Formula	Space group	Functional	Remark	Energy of formation [eV/atom]
Zn2Hg2S3Se	#8	WC	doubtful: it includes the strain energy of another functional's geometry	-0.47
Sn2Ba4SiGe9	#8	PET-MAD-S 1.6 (machine-learned potential)	-	-0.35
Nb3Ge2	P4/mbm	r2SCAN	-	-0.50
TlCs2Sb	#44	WC	-	-0.48
CaSr4Ba	#38	PBEsol	-	0.01
Cu2Ag2Ba2Se3S	#8	LDA	-	-0.90
Cu2Ag3Co	#156	r2SCAN	-	0.21
Ir6Hf3Sc2Y	#71	MACE-MPA-0 (machine-learned potential)	-	-0.92
NbHf2VC4	#12	GAM	doubtful: it includes the strain energy of another functional's geometry	-0.10
Ga3InCu	#11	BEEF-vdW	doubtful: it includes the strain energy of another functional's geometry	0.03
Ta2Hf2C3	#12	r2SCAN	-	-0.93
Zr12ON3	#149	MACE-MPA-0 (machine-learned potential)	-	-1.05